DFT results

When the (010) Ag₂HgSnS₃Te surface (Cm) (film thickness 16.3 Å) is calculated with LDA, the electron affinity is 5.47 eV.